[GGA-PBEsol] Ar at the (10-12)[1-210] symmetric tilt grain boundary in hcp Ru, one solute atom per 0.69 nm² (remark: the same calculation in r2SCAN missed its lab check): segregation energy from a substitutional site in bulk Ru (negative if bound) (most stable site) = -1.41 eV
[RPBE] Re at the coincidence interface of Ru(0001) with O-terminated α-quartz SiO2(0001), one solute atom per 0.82 nm², matched at 13:4 surface cells, rotated by 13.9°, SiO2 strained by -0.9% and -0.9% (remark: not checked against measurements; an idealized interface, with no sites tried inside the SiO2): segregation energy from a substitutional site in bulk Ru (negative if bound) (most stable site) = -0.28 eV